HfV2O7 (Pa-3), As substituting for O (next to 2 V), 1 in 28 by DD-r2SCANH → theoretical widest gap in the density of states around EF 1.702 eV, theoretical E_gap (HOMO-LUMO) 0.000 eV, total spin magnetic moment of the cell 1 Bohr magnetons, maximum atom-resolved spin moment 0.490 Bohr magnetons
ordered Cd₀.₇₅Hg₀.₂₅S₀.₇₅Te₀.₂₅ (Pmm2, #25), chlorine at the sulfur position (ClS) (site 2 of 3), with 8.33% chlorine by hybrid DFT (HSE06) → theoretical widest gap in the density of states around EF 0.856 eV, theoretical E_gap (HOMO-LUMO) 0.000 eV
HP-clinoenstatite magnesium metasilicate, chromium at the silicon position (CrSi), 1 out of 8 by DFT-PBEsol (remark: doubtful) → theoretical widest gap in the density of states around EF 1.502 eV; vs lab value: undoped MgSiO3 (enstatite, Pbca): band gap 8.8 eV (300 K, normal-incidence specular reflectance)
ordered In₀.₅Al₀.₅P₀.₅Sb₀.₅ (Pmc2₁, #26) by r2SCAN50 → theoretical widest gap in the density of states around EF 3.122 eV, theoretical E_gap (HOMO-LUMO) 3.122 eV